DFT results

formula & symmetry & case & method & result \\
\hline
LiNpSnCl6 & P-31c & - & r2SCAN+rVV10 & neptunium site moment 3.68 μB \\
K2Li2NpO4 & C2/m & 237Np Mössbauer spectrum & r2SCAN meta-GGA & Np isomer shift relative to NpAl₂ -8 mm/s \\
Ca₃Al intermetallic & Cmcm, orthorhombic & - & r2SCAN meta-GGA & plasma frequency ω_p 3.12 eV; Fermi velocity v_F (rms) 5.11 ×10⁵ m/s; electrical resistivity times electron MFP 28.0 ×10⁻¹⁶ Ω m²; lowest plasma frequency ω_p 1.94 eV; maximum Drude plasma frequency 4.02 eV; product of bulk resistivity and mean free path (ρ_0λ) along the optimal axis 19.0 ×10⁻¹⁶ Ω m² \\
lanthanum scandium palladium germanide (La₂ScPd₃Ge₄) & P-4m2, tetragonal & - & r2SCAN meta-GGA & real permittivity ε′ at 633 nm 0.62; imaginary part of the dielectric constant at a wavelength of 633 nm 15 \\
CsLi2AcSb2 & P-3m1 & - & r2SCAN+rVV10 & average net Bader charge per Cs atom 0.69 e; average net Bader charge per Li atom 0.86 e; average net Bader charge per Ac atom 1.73 e; average net Bader charge per Sb atom -2.07 e \\
K3Fe2Se4 & Pnma & - & r2SCAN+rVV10 shifted to the HSE06 gap & long-wavelength refractive index 2.20; electronic dielectric constant 4.85; 589 nm refractive index 2.42; long-wavelength refractive-index anisotropy 0.242; Δn at 589 nm 0.400; E_onset (direct absorption, α = 1/μm) 2.53 eV \\
C16H14Br2S2 & P1 & - & r2SCAN+rVV10 & E_above_hull 154 meV atom⁻¹; cohesive energy 4.85 eV/atom; volumetric mass density 1.90 g/cc \\
nickel zinc phosphide (Ni₁₀ZnP₃) & P-3m1, trigonal & - & r2SCAN meta-GGA & shortest Ni–P distance 2.18 angstrom; d_NN(Ni–Ni) 2.24 angstrom; shortest Ni–Zn distance 2.35 angstrom \\